Simulation summary

With HSE06 on r2SCAN geometries, we obtain for a Ga atom (bonded to 5 O; 3.85 Å from the defect) at an O vacancy holding one H (charge +1; as H on metal; the missing O was bonded to 2 Ga and 1 Zn; nearest metals Ga at 2.0 Å, Ga at 2.0 Å, Zn at 2.6 Å, Ga at 3.1 Å and Ga at 3.3 Å) in amorphous gallium zinc oxide with an atomic Ga:Zn ratio of 5:1 (remark: such values missed their lab check; a learned potential made the glass) a quadrupole coupling C_Q of ⁷¹Ga of -8.3 MHz.
Calculations on an O atom (in CHO2; bonded to C, and to Sn of the surface) of the adsorbed product of the step OH* + HCOOH → O2CH* + H2O on hydroxylated rutile SnO2(110), with 4.7 terminal OH and 4.7 bridging OH per nm² (coverage 0.78 per nm²) with r2SCAN+rVV10 (remark: the product may have lower forms) yield a bond length O-C of 1.29 Å, a bond length O-Sn (to the surface) of 2.08 Å and a height above the adsorbate-free surface's top heavy atom of 0.1 Å.
Calculations on a Zn atom (bonded to 4 O at 1.91 to 2.05 Å) in amorphous gallium zinc oxide with an atomic Ga:Zn ratio of 2:1 (defect-free, quenched sample 4) with LAK on r2SCAN geometries (remark: such values missed their lab check; a learned potential made the glass; the sign means little, as η is near 1) yield a quadrupole coupling C_Q of ⁶⁷Zn of -16.2 MHz.
Calculations on polar o-HfO$_{2}$ co-doped on the cation sublattice with Y (6.25%) and V (6.25%) (stress-free, one quasi-random Hf28Y2V2O64 cell, single domain, axis 1 the long one and 3 along the polarization as counted from fluorite) with r2SCAN (remark: not checked against measurements) yield an elastic constant C44 of 75 GPa, an elastic constant C55 of 57 GPa and an elastic constant C66 of 95 GPa.
Calculations on an extra Sb atom in phosphosilicate glass with one P to eight Si (charge 0, mean over cells' lowest sites) with r2SCAN (remark: this method missed its lab check; the glass is a bond-switching model) yield a distance from Sb to its nearest atom of 2.42 Å.
With harmonic transition-state theory on rev-vdW-DF2, we obtain for the reaction cyclo[CCCCHCH]* → CCHCHCC* on Si/Ti-terminated Ti5Si3(0001) (remark: this method missed its lab check on barriers; the program warned about an electronic state) a log10 of the forward rate constant in s⁻¹ (200 °C) of -0.8, a log10 of the forward rate constant in s⁻¹ (300 °C) of 1.7, a log10 of the forward rate constant in s⁻¹ (400 °C) of 3.4 and a log10 of the backward rate constant in s⁻¹ (300 °C) of 8.3.
With PBEsol (partly with r2SCAN force constants) + T-matrix, we obtain for Si on the O site ($\mathrm{Si_{O}}$) in c-In$_{2}$O$_{3}$ (charge +4, Si relaxed off the site, like an interstitial beside a vacancy) (remark: not checked against measurements; the defect's scattering is probably a little low; a charged defect's resonance can depend on the cell's size) a lowest resonant phonon-scattering frequency (sharp or broad, from the scattering phase shifts) of 1.5 THz.
Calculations on an unsupported nanowire of diameter 0.44 nm with its axis along [110], made of Al3 Os2 (I4/mmm, tetragonal) (5 atoms per repeat, as Al3Os2) with PBEsol on rescaled r2SCAN geometries (remark: partly reconstructed from the ideal cut) yield a largest atomic magnetic moment of 0.14 μB, a lowest atomic magnetic moment (negative if opposed to the largest) of 0.03 μB and a net sum of the atomic magnetic moments (per 5-atom cell) of 0.31 μB.
With r2SCAN ΔSCF on r2SCAN+rVV10 geometries, we obtain for a Hf atom (in a molecule with no bond to the surface; bonded to 2 Cl and 10 C) of intact adsorbed HfCp2Cl2 on α-cristobalite SiO2(101) with 4.9 single silanols per nm² (coverage 0.61 per nm²) (remark: its lab check passed, but had no case like this; its calibration, in a metal, may not carry over; less sure for a transition metal in a compound) a core-level Hf 4f7/2 binding energy (from the vacuum level of the adsorbate-free surface, calibrated to one measured line) of 22.28 eV.
With r2SCAN, we obtain for the N–H complex ($\mathrm{N_{P}}$–$\mathrm{H_{i}}$) in zinc-blende InP (charge +1, C3v symmetry, atom: the defect's N, with 1 H and 3 In as neighbours) a single-atom (Einstein) wavenumber (stiffest axis, with all other atoms held) of 902 cm-1, a single-atom (Einstein) wavenumber (middle axis, with all other atoms held) of 449 cm-1 and a single-atom (Einstein) wavenumber (softest axis, with all other atoms held) of 447 cm-1.
With ωB97M-V//ωB97X-D3(BJ), we obtain for gaseous Ti(SiMe3)(OMe)3 (name: trimethoxo(trimethylsilyl)titanium) a Ti 3d share of the extra electron's orbital in the relaxed anion of 84 %, a O 2p share of the extra electron's orbital in the relaxed anion of 5 %, a share of the extra electron's orbital in the relaxed anion that lies outside the free atoms' occupied shells of 8 % and a root-mean-square radius of the extra electron's orbital in the relaxed anion of 1.2 Å.
With PBEsol at r2SCAN's lattice, we obtain for the Ca–Si complex ($\mathrm{Ca_{Ga}}$–$\mathrm{Si_{Ga}}$) in wurtzite GaN (charge 0, C1 symmetry, local vibrational mode: the 2nd highest of 9, mainly a stretch of N-Si) a harmonic wavenumber of 771 cm-1.